Calculated properties

| compound | space group | case | functional | remark | result |
|---|---|---|---|---|---|
| IrZn2Ge | P63/mmc | (0001) surface, 12.3 Å film | r2SCAN meta-GGA | - | surface energy 1.16 J/m2 |
| Fe3RuZn12 | Amm2 | - | HSE06 hybrid DFT | not the ground state | theoretical band gap 0.00 eV |
| (110) La6Co2N surface | C2/m | 7.5 Å thick film | r2SCAN+rVV10+SOC | - | work function 2.61 eV |
| (11-20) CsMnBiCl6 surface | P312 | 13.7 Å thick film | DFT (PBEsol) | - | largest spin moment on one atom 4.396 μB |
| Ni5Co2Cu4 | Cm | - | r2SCAN meta-GGA | doubtful: it includes the strain energy of another functional's geometry | energy of mixing from Ni5Cu6 and Ni5Co6 in the C2/m structure 42.89 meV/atom |
| (110) NaLi2Sb surface | Fm-3m | 7.2 Å thick film | DFT (PBEsol) | - | electron affinity 3.48 eV |
| Zr5Ni2 | C2/c | (100) surface, 7.6 Å film | r2SCAN meta-GGA | - | mean distance to the nearest neighbour 2.498 Å; distance between the film's outermost nuclei 6.380 Å; shortest distance between two atoms 2.466 Å |
| Nb6WPt | I4/mmm | - | HSE06 hybrid DFT | - | density of states within about 0.4 eV of the Fermi level 0.599 states/eV per atom |
| V2Pt3S3Se7 | Cm | two-dimensional crystal, N = 2 layers | DFT (PBEsol) | - | magnetic moment 0.12 μB/atom |
| Bi3Se4 | R-3m | Sn replacing Bi (site 2 of 2), 1 of 12 replaced | DFT-LDA | doubtful: it includes the strain energy of another functional's geometry | substitution energy -0.49 eV |
| FeNiCu2 | P4mm | - | DFT-LDA | doubtful: it includes the strain energy of another functional's geometry | formation energy 0.07 eV/atom |
| NbAu2 | Cmcm | (001) surface, 9.6 Å film | DFT (PBEsol) | doubtful: the cells may differ in a second way, such as a distortion that only some of them made, so their differences needn't come from the stated change | density of states within about 0.2 eV of the Fermi level 0.528 states/eV per atom |
| (100) BaRu2Ge2 surface | Fddd | 7.9 Å thick film | r2SCAN meta-GGA | - | density of states within about 0.2 eV of the Fermi level 0.651 states/eV per atom |
| θ-tantalum nitride | - | Ba replacing Ta, 1 of 18 replaced | r2SCAN meta-GGA | - | substitution energy 8.39 eV |
| Cd6Zn2SSe7 | P3m1 | neutral native S interstitial, relative to the pure elements, supercell of 48 atoms | r2SCAN+D3(BJ)-ATM | doubtful: it includes the strain energy of another functional's geometry | formation energy 0.78 eV |
| (100) MnFeSn4 surface | I422 | 6.5 Å thick film | DFT-LDA | doubtful: it includes the strain energy of another functional's geometry | surface energy 1.22 J/m2 |
| (100) Fe2Co5Si surface | Pbam | 4.8 Å thick film | r2SCAN meta-GGA | - | mean distance to the nearest neighbour 2.343 Å; distance between the film's outermost nuclei 4.152 Å; shortest distance between two atoms 2.311 Å |
| La5Co2Sn | Fmmm | - | DFT (PBEsol) | - | density of states within about 0.4 eV of the Fermi level 1.013 states/eV per atom |
| PbHgZnS3 | C2 | - | r2SCAN meta-GGA | - | density 6.777 g/cm³; mean distance to the nearest neighbour 2.486 Å; lattice constant a 20.12 Å; lattice constant b 4.473 Å; lattice constant c 6.529 Å; β of the conventional cell 108.2 ° |
| Pt2NiSi4 | R-3m | - | SevenNet-0 (machine-learned potential) | without LO-TO splitting | highest zone-center phonon 347 cm-1 |
| Ba2CaMg3 | P4/mmm | Zr replacing Ca, x_Zr = 25% | r2SCAN meta-GGA | - | lattice constant a 4.124 Å; lattice constant c 13.03 Å; mean distance from the doped site to its 8 nearest neighbours 3.146 Å; change in volume per atom -3.275 % |
| (001) Sr5Se4Te surface | I4/m | 12.6 Å thick film | HSEsol | doubtful: it includes the strain energy of another functional's geometry | surface energy 0.37 J/m2 |
| AlGa7Ge4O20 | P2 | - | DFT (PBEsol) | - | volume 12.3 Å³/atom |
| (11-20) BaMgAgGa surface | R3m | 7.0 Å thick film | HSE03+SOC | - | density of states within about 0.2 eV of the Fermi level 0.676 states/eV per atom |
| Sc2Se | P63/mmc | - | HSE12s | - | theoretical band gap 0.00 eV |
| YCu2Ga2 | P4/nmm | - | DFT-LDA | - | density of states within about 0.2 eV of the Fermi level 0.462 states/eV per atom |
| Ba3Ti2InO9 | P-3m1 | neutral B interstitial, periodic cell with 30 atoms | DFT (PBEsol) | - | density of states within about 0.4 eV of the Fermi level 0.120 states/eV per atom; spin polarisation near the Fermi level 14.78 %; net spin moment of the cell 0.996 μB; largest spin moment on one atom 0.397 μB |
| BaCrO4 (barium chromate) | I41/amd | (110)-oriented surface, 11.1 Å thick film | r2SCAN meta-GGA | - | surface energy 0.39 J/m2 |
| (110) MgNbRuAl surface | F-43m | 4.4 Å thick film | HSE06 hybrid DFT | doubtful: it includes the strain energy of another functional's geometry | surface energy 1.87 J/m2 |
| Ga3Al2PAs4 | P1 | neutral missing As atom (site 1 of 4), relative to the pure elements, supercell of 30 atoms | r2SCAN meta-GGA | - | formation energy 4.27 eV |
| BaUO4 (barium uranate) | Pbcm | Pb replacing Ba, 1 of 4 replaced | HSE06 hybrid DFT | - | theoretical widest gap near the Fermi level 3.889 eV; theoretical gap between filled and empty levels 3.889 eV |
| (100) Na3Tl2Br5 surface | C2/m | 12.6 Å thick film | HSE06 hybrid DFT | - | theoretical smallest direct gap 4.340 eV |